DFT results

Formula & Space group & Method & a-axis length [Å] & b-axis lattice constant [Å] & c [Å] \\
\hline
Ta2O5 & Cmmm & PBE & 3.876 & 13.14 & 3.894 \\